DFT results

alpha-Sr₂CrO₄ [I4/mmm], (001) surface, 18.8 Å thick by DFT (LDA) -> electronic density of states near the Fermi level (within about 0.2 eV) 0.401 states/eV per atom, spin polarisation near the Fermi level 87.15 %, maximum site-projected spin moment 1.596 μB
orthorhombic Ta₃Mo [Pmma], (100) surface, 6.9 Å thick by DFT-HSE06 -> electronic density of states near the Fermi level (within about 0.2 eV) 0.857 states/eV per atom
rhombohedral Au₂InSn [R3m] by DFT (LDA) -> electronic density of states near the Fermi level (within about 0.2 eV) 0.369 states/eV per atom, ⟨vF⟩ 10.50 10⁵ m/s
LaNi2In [R-3m], (11-20) surface, 11.1 Å film by DFT-r2SCAN -> electronic density of states near the Fermi level (within about 0.2 eV) 0.707 states/eV per atom
Sc3HfPd4 [R-3m], (11-20) surface, 4.6 Å film by DFT-PBEsol (remark: doubtful) -> electronic density of states near the Fermi level (within about 0.2 eV) 0.960 states/eV per atom
monoclinic Y₂RhSn [P2₁/m], (100) surface, 5.8 Å thick by DFT-PBEsol -> electronic density of states near the Fermi level (within about 0.2 eV) 0.873 states/eV per atom
hexagonal Pd₂AgZn₆ [P6̄2m] by HISS -> electronic density of states near the Fermi level (within about 0.2 eV) 0.225 states/eV per atom
hexagonal TaGe₂ [P6₂22], (0001) surface, 6.7 Å thick by DFT-r2SCAN -> electronic density of states near the Fermi level (within about 0.2 eV) 0.835 states/eV per atom
hexagonal SrAgCu [P6̄m2] by DFT (LDA) -> electronic density of states near the Fermi level (within about 0.2 eV) 0.372 states/eV per atom, ⟨vF⟩ 7.490 10⁵ m/s
orthorhombic La₃InGe [Fmmm] by DFT (LDA) -> electronic density of states near the Fermi level (within about 0.2 eV) 0.838 states/eV per atom
orthorhombic Ru₂Ni [Cmcm], (001) surface, 10.5 Å thick by mBEEF -> electronic density of states near the Fermi level (within about 0.2 eV) 1.162 states/eV per atom
hexagonal Ti₂Ge [P6̄2m], (101̄0) surface, 11.9 Å thick by r²SCAN+SOC -> electronic density of states near the Fermi level (within about 0.2 eV) 0.897 states/eV per atom